Formula & System & Method & Remark & Iridium vacancy migration barrier in the [$\bar{1}$01] direction [eV] & Iridium vacancy migration barrier in the [1$\bar{2}$1] direction [eV] & Diffusion barrier of the Ir self-interstitial along [$\bar{1}$01] [eV] & Diffusion barrier of the Ir self-interstitial along [1$\bar{2}$1] [eV] \\
\hline
Ir self-diffusion along the coincidence interface of Ir(111) with Si-terminated 3C-SiC(111) & matched at 4:3 surface cells, rotated by 30°, SiC strained by 1.9% and 1.9% & r2SCAN & this method missed its lab check; an idealized interface & 2.51 & 2.51 & 1.31 & 1.31 \\